First-principles data

With r²SCAN with semicore states, we obtain for a Ga atom (bonded to 4 O at 1.83 to 1.86 Å) in amorphous InGaZnO4 of low density (5.53 g/cm³) (defect-free, quenched sample 1) (remark: such values missed their lab check; a learned potential made the glass) a quadrupole coupling C_Q of ⁷¹Ga of 13.9 MHz.